Computed values

r2SCAN predicts that the (Al(C)–N(C)) defect complex in carbon (C) (Fd-3m, #227) (charge -1, Cs symmetry) has an average N–C bond length over 2 bonds to the defect N of 1.411 Å and a total spin magnetic moment of 1 μB.